Calculated properties

BaAuSn(100) slab (Imm2), 7.4 Å slab | DFT (r2SCAN) | DOS within ~0.2 eV of EF: 0.578 states/eV per atom
Ti3Ni3GeSi2, (10-10) film, film thickness ~10 Å, plane indexed on the ordered lattice | hybrid DFT (HSE06) | DOS within ~0.2 eV of EF: 0.351 states/eV per atom